{"compound": "reaction Ir(Cp)* → Ir* + (Cp)* on Ir(100)", "method": "RPBE//rev-vdW-DF2", "remark": "DFT didn't follow the whole path", "activation energy (E_a) relative to the adsorbed reactant state [eV]": 2.08}
{"compound": "fluorinated bixbyite Y2O3(111) surface (3.1 bridging F/nm²)", "system": "surface Y atom (bonded to 5 O, and to Cl of the adsorbate; 1.5 Å below the adsorbate-free surface's top heavy atom) beside reacted SiMe3Cl (split into C3H9Si (on O) and Cl (on Y)), coverage = 0.52/nm2", "method": "PBEsol ΔSCF on r2SCAN+rVV10 geometries", "remark": "its lab check passed, but had no case like this; its calibration, in a metal, may not carry over; other products may be lower; less sure for a transition metal in a compound", "Y 3d5/2 BE (vs. E_vac of the adsorbate-free surface, one-point calibration to experiment) [eV]": 161.00}
{"compound": "transition state in the aqueous cleavage of Mo-O in the MoO2(OH)-OMoO2OH model cluster of MoO3 by the OH⁻ ion", "system": "no further explicit waters, etchant at 1 mol/L, hydrolysis; at this point: Mo-O breaks", "method": "ωB97M-V/SMD//B3LYP-D4", "WBI of the Mo–O bond to the leaving group": 0.07, "IAO net charge q(Mo) of the central atom [e]": 1.93, "IAO-derived partial atomic charge on the O being displaced [e]": -0.78}
{"compound": "monoclinic ZrO2", "system": "nearest-neighbor Hf(Zr)–Ta(Zr) pair, charge 0, spin 1/2, about C1 symmetry, nucleus: Ta with 7 O at 2.01 to 2.24 Å, part of the defect and with the most spin", "method": "DD-PBE0 on HSE06 geometries", "site spin magnetisation (Voronoi-cell integration) [electrons]": 0.642}